crystal & case & functional & remark & result \\
\hline
isolated slab with 6 metal-atom layers built from bulk antipolar Pbca ZrO$_2$ in the (001) orientation & indexed using lattice parameters 10.1, 5.3 and 5.1 Å, applied biaxial strain of -3%, nothing adsorbed & r2SCAN+rVV10 & not checked against measurements; the k-mesh can miss a band edge & electron affinity E$_{vac}$ − E$_C$ (bulk E$_C$, avg. of both faces) 2.84 eV \\
RuCp2 adsorbed on Ru(0001) precovered with 1.9 (Cp) per nm² & surface cell area 1.59 nm² & RPBE//rev-vdW-DF2 & the same calculation in rev-vdW-DF2 missed its lab check on clean surfaces & adsorption energy (negative values indicate binding) 0.36 eV \\
low-density amorphous InGaZnO$_4$ (mass density 4.75 g/cm³) containing an Cl_i defect & site where it relaxes to chloride at q = -1, with a Cl–Zn bond of 2.60 Å and a Cl–In bond of 2.65 Å, Fermi level at the CBM, referenced to ½Cl$_2$ & DD-PBE0 & a learned potential made the glass; not checked against measurements; one site in one model & E^f (q = -1) -2.04 eV \\
SiH$_3$ on the (101) face of low-cristobalite SiO$_2$ bearing 4.9 single silanol groups per nm² & 0.61 intact molecules per nm² & RPBE-D3//r2SCAN+rVV10 & the same calculation in r2SCAN+rVV10 missed its lab check & E$_{ads}$ (negative for stable adsorption) -0.21 eV \\